Calculated properties

amorphous SiO2 film surface with an areal OH density of 4.1/nm², reaction O-H* + HfCp2Me2 → O-Hf(C5H5)2Me* + CH4 (HfCp2Me2 = bis(cyclopentadienyl)dimethylhafnium) at a full inhibitor layer of bis(dimethylamino)dimethylsilane (bound by SiMe2(NMe2)2 + H* → SiC4H12N* + C2H7N; 2.1 per nm²), less one molecule per cell,, cell footprint 1.45 nm²
functional: r2SCAN+rVV10
remark: not checked against measurements; one patch of a glass that a learned potential made; the reference layer relaxed to a lower form; the slab has a lower form
ΔE‡ relative to the separated reactants: 0.01 eV
activation barrier from the adsorbed state: 0.83 eV
TS energy on the inhibited surface relative to that on the uninhibited surface, each at its best site: 0.75 eV
final-state energy with products adsorbed, relative to reactants at infinite separation: -2.15 eV
reaction energy between isolated reactants and isolated products: -2.05 eV

Cu2O(100) with 5.6 bridging OH per nm² (a model of copper's native oxide), reaction O-H* + RuO4 → O-RuO3(OH)*, 1.43 nm² cell
functional: r2SCAN+rVV10
remark: this method missed its lab check on barriers; a lower path may exist; a structure isn't fully relaxed; the path was followed in a higher electronic state
ΔE‡ relative to the separated reactants: -1.33 eV

clean (110) facet of W, reaction [C2H5S]* + HfCl4 → Cl* + [C2H5S]HfCl3* at a full inhibitor layer of diethyl sulfide (bound by Et2S → C2H5S* + C2H5*; 2.7 per nm²), cell footprint 1.48 nm²
functional: r2SCAN+rVV10
remark: not checked against measurements; an unconfirmed saddle
ΔE‡ relative to the separated reactants: -0.65 eV

clean (111) facet of Cu, reaction RuO4 → RuO3* + O* at a full inhibitor layer of butanethiol (bound by BuSH → C4H9S* + ½ H2; 6.1 per nm²), cell footprint 1.48 nm²
functional: rev-vdW-DF2//r2SCAN+rVV10
remark: not checked against measurements; from a constrained structure, not a true saddle; includes a rearrangement of the surface; the inhibitors move aside, over an unknown barrier; the top may be a constrained point on the way into the layer
ΔE‡ relative to the separated reactants: 0.77 eV
TS energy on the inhibited surface relative to that on the uninhibited surface, each at its best site: 2.56 eV

hydroxylated monoclinic ZrO2(-111), with 4.5 bridging OH per nm², reaction O-H* + MoCl5 → O-MoCl4* + HCl at a full inhibitor layer of butylphosphonic acid (bound by BuPO3H2 + OH* → PC4H10O3* + H2O; 4.5 per nm²), less one molecule per cell,, 1.33 nm² cell
functional: HSE06-D3(BJ)//r2SCAN+rVV10
remark: not checked against measurements; an unconfirmed saddle; the reference layer relaxed to a lower form
ΔE‡ relative to the separated reactants: 0.57 eV
activation barrier from the adsorbed state: 1.41 eV
TS energy on the inhibited surface relative to that on the uninhibited surface, each at its best site: 3.01 eV

clean TiN(100) surface, reaction Mo(MeCp)(CO)2(NO) → O* + C8H7MoNO2* (Mo(MeCp)(CO)2(NO) = dicarbonyl(methylcyclopentadienyl)(nitrosyl)molybdenum) at a full inhibitor layer of acetic acid (bound by AcOH → C2H3O2* + ½ H2; 5.6 per nm²), less one molecule per cell,, cell footprint 1.78 nm²
functional: r2SCAN+rVV10
remark: not checked against measurements
ΔE‡ relative to the separated reactants: -0.88 eV
TS energy on the inhibited surface relative to that on the uninhibited surface, each at its best site: 1.63 eV

amorphous Si3N4, surface groups: 4.3 NH2/nm² + 4.3 NH/nm², reaction RuO4 → RuO4* (in which the surface's Si-N bond parts) at a full inhibitor layer of acetylacetone (enol) (bound by Hacac + NH2* → C5H7O2* + NH3; 3.4 per nm²), cell footprint 1.16 nm²
functional: HSE06-D3(BJ)//r2SCAN+rVV10
remark: not checked against measurements; from a constrained structure, not a true saddle; its edge-sharing tetrahedra may be unusually reactive; one patch of a glass that a learned potential made; the slab has a lower form
ΔE‡ relative to the separated reactants: 1.97 eV
activation barrier from the adsorbed state: 2.38 eV
TS energy on the inhibited surface relative to that on the uninhibited surface, each at its best site: 1.42 eV

amorphous Al2O3 with 7.2 OH per nm², reaction [C6H13S]* + MoO2Cl2 → Cl* + [C6H13S]MoO2Cl at a full inhibitor layer of hexanethiol (bound by HexSH + OH* → C6H13S* + H2O; 4.5 per nm²), 1.11 nm² cell
functional: HSE06-D3(BJ)//r2SCAN+rVV10
remark: not checked against measurements; from a constrained structure, not a true saddle; one patch of a glass that a learned potential made; the slab has a lower form
ΔE‡ relative to the separated reactants: -0.30 eV
activation barrier from the adsorbed state: 0.44 eV

amorphous hydrogenated silicon carbonitride (a-SiCN:H) containing 39 at.% hydrogen (Si36N22C28H54 model), reaction Si-C + H2 → Si-H + H-C of one molecule with one Si-C bond, lowest-lying among such bonds considered
functional: PBE0-D3(BJ) on r2SCAN+rVV10 geometries
remark: barely checked against measurements; the glass is a bond-switching model; probably about 0.2 eV too low, to judge by coupled cluster on molecules
reaction barrier measured from the free molecule and the empty glass: 1.72 eV

porous OSG (SiCOH) with CH3/Si = 2/3 (Si27C18O45H54 cell), reaction Si-O + H2 → Si-H + H-O of one molecule with one Si-O bond, single typical site: bond length 1.61 Å, Si under attack with 4 O neighbors, departing O with 2 Si neighbors and a bond angle of 143°
functional: rev-vdW-DF2 on r2SCAN+rVV10 geometries
remark: barely checked against measurements; the glass is a bond-switching model; probably about 0.2 eV too low, to judge by coupled cluster on molecules
reaction barrier measured from the free molecule and the empty glass: 2.61 eV
reaction barrier measured from the molecule's most stable state beside the bond: 2.69 eV

amorphous HfO2 with 6.7 OH per nm², reaction O-H* + Hf(NMe2)4 → O-Hf(NMe2)3* + HNMe2 (Hf(NMe2)4 = tetrakis(dimethylamido)hafnium) at a full inhibitor layer of methoxytrimethylsilane (bound by SiMe3(OMe) + H* → SiC3H9* + CH4O; 2.5 per nm²), 1.19 nm² cell
functional: optB88-vdW//r2SCAN+rVV10
remark: not checked against measurements; a surface atom is drawn up, over an unknown barrier; one patch of a glass that a learned potential made; the top may be a constrained point on the way into the layer
ΔE‡ relative to the separated reactants: 0.39 eV
activation barrier from the adsorbed state: 1.56 eV
TS energy on the inhibited surface relative to that on the uninhibited surface, each at its best site: 2.40 eV

clean (110) facet of Mo, reaction MoO2Cl2 → MoOCl2* + O* at a full inhibitor layer of HCOOH (bound by HCOOH → CHO2* + ½ H2; 7.2 per nm²), cell footprint 1.54 nm²
functional: optB88-vdW//r2SCAN+rVV10
remark: not checked against measurements; from a constrained structure, not a true saddle
ΔE‡ relative to the separated reactants: -0.25 eV
TS energy on the inhibited surface relative to that on the uninhibited surface, each at its best site: 4.38 eV

bare Ru(0001), reaction Ru(EtCp)2 → C14H17Ru* + H* (by C-H scission; Ru(EtCp)2 = bis(ethylcyclopentadienyl)ruthenium) at a full inhibitor layer of butanethiol (bound by BuSH → C4H9S* + ½ H2; 5.7 per nm²), less one molecule per cell,, 1.57 nm² cell
functional: rev-vdW-DF2//r2SCAN+rVV10
remark: not checked against measurements; an unconfirmed saddle
ΔE‡ relative to the separated reactants: 0.61 eV
activation barrier from the adsorbed state: 1.22 eV
TS energy on the inhibited surface relative to that on the uninhibited surface, each at its best site: 2.45 eV

GeO2 glass, reaction Ge-O + H2O → Ge-OH + H-O of one molecule with one Ge-O bond, lowest-lying among such bonds considered
functional: r2SCAN on r2SCAN+rVV10 geometries
remark: barely checked against measurements; a learned potential made the glass; probably about 0.2 eV too low, to judge by coupled cluster on molecules
reaction barrier measured from the free molecule and the empty glass: 0.11 eV

clean (111) facet of Pt, reaction MoO2Cl2 → MoO2Cl* + Cl* at a full inhibitor layer of trimethoxy(propyl)silane (bound by Si(nPr)(OMe)3 → SiC6H15O3* + ½ H2; 1.8 per nm²), cell footprint 1.67 nm²
functional: rev-vdW-DF2//r2SCAN+rVV10
remark: not checked against measurements; from a constrained structure, not a true saddle; the top may be a constrained point on the way into the layer
ΔE‡ relative to the separated reactants: -0.19 eV
TS energy on the inhibited surface relative to that on the uninhibited surface, each at its best site: 0.90 eV

clean Si(001)-2×1, reaction PH3(g) → PH2* + H* (dissociative adsorption) at neighbouring atoms of two dimers in one row (bare Ge and bare Ge), 2.36 nm² cell
functional: r2SCAN+rVV10
remark: this method missed its lab check on barriers; a higher saddle may lie on the way; the path was followed in a higher electronic state
ΔE_TS with reactants at infinite separation as reference: -0.24 eV
E_a,rev: 1.27 eV

hydrogenated amorphous silicon nitride (a-SiN:H, 20 at.% H, Si44N62H26 supercell), reaction Si-H + NH3 → Si-NH2 + H2 of one molecule with one Si-H bond, arithmetic mean across 3 typical bonds
functional: rev-vdW-DF2 on r2SCAN+rVV10 geometries
remark: barely checked against measurements; the glass is a bond-switching model; probably about 0.2 eV too low, to judge by coupled cluster on molecules; at some sites it includes a lasting rearrangement of the glass
reaction barrier measured from the free molecule and the empty glass: 1.84 eV

organosilica glass (SiCOH) with equimolar CH3 and Si (model composition Si22C22O33H66), reaction Si-CH3 + HF → Si-F + CH4 of one molecule with one Si-CH3 bond, single site chosen for a low-energy product: bond length 1.85 Å, Si under attack with 3 O and 1 C neighbors, departing C with 3 H and 1 Si neighbors and angles to the bond of 110°, 110° and 113°
functional: PBE0-D3(BJ) on r2SCAN+rVV10 geometries
remark: barely checked against measurements; the glass is a bond-switching model; probably about 0.2 eV too low, to judge by coupled cluster on molecules
reaction barrier measured from the free molecule and the empty glass: 1.73 eV
reaction barrier measured from the molecule's most stable state beside the bond: 1.93 eV

amorphous SiOCN network in which 11% of the atoms are hydrogen (simulation cell Si40O40N18C10H14), reaction Si-C + HF → Si-F + H-C of one molecule with one Si-C bond, one typical scissile bond of 1.88 Å, first coordination shell of the attacked Si: 2 O, 1 N, 1 C, of the leaving C: 2 H, 2 Si at 106°, 106° and 129° from the bond
functional: rev-vdW-DF2 on r2SCAN+rVV10 geometries
remark: barely checked against measurements; the glass is a bond-switching model; probably about 0.2 eV too low, to judge by coupled cluster on molecules
reaction barrier measured from the free molecule and the empty glass: 1.55 eV
reaction barrier measured from the molecule's most stable state beside the bond: 1.87 eV

hydrogen-free silicon oxycarbide glass with 9 atomic percent carbon (simulated as Si42C10O64), reaction Si-C + H2O → Si-OH + H-C of one molecule with one Si-C bond, arithmetic mean across 3 typical bonds
functional: rev-vdW-DF2 on r2SCAN+rVV10 geometries
remark: barely checked against measurements; the glass is a bond-switching model; probably about 0.2 eV too low, to judge by coupled cluster on molecules
reaction barrier measured from the free molecule and the empty glass: 2.42 eV
reaction barrier measured from the molecule's most stable state beside the bond: 2.31 eV

borosilicate glass with four B to 15 Si (modelled as Si30B8O72), reaction B-O + H2O → B-OH + H-O of one molecule with one B-O bond, at one 1.36 Å bond picked as typical, with the attacked B bonded to 3 O, and the leaving O to 1 B and 1 Si at an angle of 150° to the bond
functional: PBE0-D3(BJ) on r2SCAN+rVV10 geometries
remark: barely checked against measurements; the glass is a bond-switching model; probably about 0.2 eV too low, to judge by coupled cluster on molecules
reaction barrier measured from the free molecule and the empty glass: 0.64 eV
reaction barrier measured from the molecule's most stable state beside the bond: 1.12 eV

TiO2 glass, reaction Ti-O + HF → Ti-F + H-O of one molecule with one Ti-O bond, one site chosen for a low-lying TS, d(Ti–O) = 1.78 Å, ∠Ti–O–Ti = 131°, 5 O on the attacked Ti, 2 Ti on the leaving O
functional: r2SCAN+rVV10
remark: barely checked against measurements; a learned potential made the glass; other bonds change too; probably about 0.2 eV too low, to judge by coupled cluster on molecules; the search is unsure in glasses with a metal; the attacked bond doesn't fully break; the energy may include a settling of the glass
reaction barrier measured from the free molecule and the empty glass: -0.21 eV

amorphous WO3 with 4.1 × 10¹⁴ OH/cm² (model of W native oxide), reaction [C4H12NSi]H* + Hf(NMe2)4 → [C4H12NSi]Hf(NMe2)3* + HNMe2 (Hf(NMe2)4 = tetrakis(dimethylamido)hafnium) at a full inhibitor layer of bis(dimethylamino)dimethylsilane (bound by SiMe2(NMe2)2 + 2 H* → SiC4H13N* + C2H7N; 2.0 per nm²), cell footprint 1.46 nm²
functional: HSE06-D3(BJ)//r2SCAN+rVV10
remark: not checked against measurements; a structure isn't fully relaxed; from a constrained structure, not a true saddle; one patch of a glass that a learned potential made; other bonds change too; the reference layer relaxed to a lower form
ΔE‡ relative to the separated reactants: 0.69 eV